Computed values

compound & symmetry & system & functional & remark & result & observed \\
\hline
In$_2$AsPO$_8$ & C2, No. 5 & - & PBE & doubtful & hole eff. mass (directional harmonic avg.) 2.485 mₑ & - \\
Ta$_2$O$_5$ & Cmmm, No. 65 & - & LDA & - & crystal density 7.769 g cm⁻³; mean nearest-neighbour distance 1.921 angstrom; lattice constant a 3.810 angstrom; unit-cell edge length b 12.92 angstrom; lattice parameter c 3.837 angstrom; minimum Ta–neighbor distance d$_{min}$ 1.889 angstrom & Ta2O5 (phase not stated): density 8.2 g/cm³ (given as specific gravity) \\
Nb$_4$AlSiC$_2$ & Pm, No. 6 & at 20 GPa & PBEsol & - & average volume per atom 12.7 Å^3/atom & - \\
wurtzite InAs & P63mc & - & PBE & - & bulk elastic modulus 49 GPa & InAs (F-43m): bulk modulus 58 GPa (300 K) \\